Q: What does DFT (r2SCAN) give for amorphous Zr oxynitride with 45% N (remark: a learned potential made the glass)?
A: The low-frequency dielectric constant is 30.4.

Task: estimate the r²SCAN+D3 result for a-Sb19S81 (remark: a learned potential made the glass).
Answer: calculated bandgap energy with band tails omitted 1.42 eV

Task: estimate the DFT (r2SCAN) result for Co67B17P16 metallic glass (remark: a learned potential made the glass).
Answer: volumetric mass density 7.735 g/cm3, average number of nearest neighbors per atom 11.3, average bond length d_avg 2.385 Å and ΔE_form -0.118 eV/atom

Q: What does DFT (r2SCAN) give for amorphous 32.5Y2O3–34.4TiO2–21.2HfO2–11.9ZrO2 (mol%) (remark: a learned potential made the glass)?
A: The low-frequency dielectric constant is 22.8.

Q: What does DFT (r2SCAN) give for amorphous 29La2O3–71TeO2 (mol%) (remark: a learned potential made the glass)?
A: The low-frequency dielectric constant is 18.5.

Task: estimate the r²SCAN with HSE06's shift result for a-Hf0.4Si0.34Al0.26O0.748N0.748 (remark: a learned potential made the glass).
Answer: calculated Tauc gap energy ET 4.00 eV and refractive index n at λ = 633 nm 2.119

Q: What does r²SCAN+rVV10 give for amorphous In85Ge15 oxide (remark: a learned potential made the glass)?
A: The volumetric mass density is 6.533 g/cm3, the Young's modulus is 106 GPa, the average cation coordination number is 5.50, the average bond length d_avg is 2.116 Å and the ΔE_form is -1.78 eV/atom.

Task: estimate the DFT (r2SCAN) result for a-Ge7Se78Te15 (remark: a learned potential made the glass).
Answer: low-frequency dielectric constant 11.7

Task: estimate the r²SCAN+rVV10 result for a-Si34Ge33Te33 (remark: a learned potential made the glass).
Answer: volumetric mass density 4.602 g/cm3, Young's modulus 47.4 GPa, average number of nearest neighbors per atom 3.33, average bond length d_avg 2.511 Å and ΔE_form 0.110 eV/atom

Q: What does a learned potential give for a-Ge22Se78?
A: The volumetric mass density is 3.934 g/cm3, the atomic density is 30.54 atoms/nm³ and the average number of nearest neighbors per atom is 2.442.

Task: estimate the r²SCAN+rVV10 result for a-Hf0.64Al0.36O0.781N0.693 (remark: a learned potential made the glass).
Answer: volumetric mass density 8.075 g/cm3, Young's modulus 158 GPa, average cation coordination number 5.29, average bond length d_avg 2.047 Å and ΔE_form -2.57 eV/atom

Q: What does r²SCAN+rVV10 give for amorphous 68.9Ta2O5–19.8Al2O3–11.3TiO2 (mol%) (remark: a learned potential made the glass)?
A: The volumetric mass density is 6.515 g/cm3, the Young's modulus is 91.5 GPa, the average cation coordination number is 5.33, the average bond length d_avg is 1.922 Å and the ΔE_form is -3.06 eV/atom.

Q: What does DFT (r2SCAN) give for Co75Nb13Si12 metallic glass (remark: a learned potential made the glass)?
A: The volumetric mass density is 8.373 g/cm3, the average number of nearest neighbors per atom is 12.4, the average bond length d_avg is 2.561 Å and the ΔE_form is -0.0353 eV/atom.

Task: estimate the r²SCAN with HSE06's shift result for amorphous 34SiO2–7TiO2–59TeO2 (mol%) (remark: a learned potential made the glass).
Answer: calculated Tauc gap energy ET 3.82 eV and refractive index n at λ = 633 nm 1.959

Task: estimate the DFT (r2SCAN) result for Co46Fe29Y16B9 metallic glass (remark: a learned potential made the glass).
Answer: volumetric mass density 7.040 g/cm3, average number of nearest neighbors per atom 11.7, average bond length d_avg 2.648 Å and ΔE_form 0.0114 eV/atom

Task: estimate the r²SCAN+rVV10 result for amorphous 47.2Bi2O3–15.4Ga2O3–29.3HfO2–8.1TiO2 (mol%) (remark: a learned potential made the glass).
Answer: volumetric mass density 7.907 g/cm3, Young's modulus 62.9 GPa, average cation coordination number 5.22, average bond length d_avg 2.172 Å and ΔE_form -2.03 eV/atom

Q: What does DFT (r2SCAN) give for amorphous 72.4Al2O3–27.6SiO2 (mol%) (remark: a learned potential made the glass)?
A: The low-frequency dielectric constant is 7.81.

Q: What does DFT (r2SCAN) give for amorphous 38.9Al2O3–61.1SiO2 (mol%) (remark: a learned potential made the glass)?
A: The low-frequency dielectric constant is 6.47.

Task: estimate the DFT (r2SCAN) result for amorphous 42.6Al2O3–45SiO2–12.4Na2O (mol%) (remark: a learned potential made the glass).
Answer: low-frequency dielectric constant 6.09

Task: estimate the r²SCAN with HSE06's shift result for a-Sb18Te82 (remark: a learned potential made the glass).
Answer: refractive index n at λ = 1550 nm 4.996

Q: What does a learned potential give for a-As31Te69?
A: The volumetric mass density is 5.540 g/cm3, the atomic density is 29.99 atoms/nm³ and the average number of nearest neighbors per atom is 2.572.

Q: What does DFT (r2SCAN) give for Ni53B27Co20 metallic glass (remark: a learned potential made the glass)?
A: The volumetric mass density is 8.186 g/cm3, the average number of nearest neighbors per atom is 11.9, the average bond length d_avg is 2.350 Å and the ΔE_form is -0.0742 eV/atom.

Q: What does r²SCAN with HSE06's shift give for amorphous 35.1Al2O3–44.6HfO2–20.3ZrO2 (mol%) (remark: a learned potential made the glass)?
A: The calculated Tauc gap energy ET is 5.50 eV and the refractive index n at λ = 633 nm is 1.923.

Q: What does r²SCAN+rVV10 give for amorphous Al46Hf21Ti18Zr15 oxide (remark: a learned potential made the glass)?
A: The volumetric mass density is 5.146 g/cm3, the Young's modulus is 145 GPa, the average cation coordination number is 5.43, the average bond length d_avg is 1.960 Å and the ΔE_form is -3.42 eV/atom.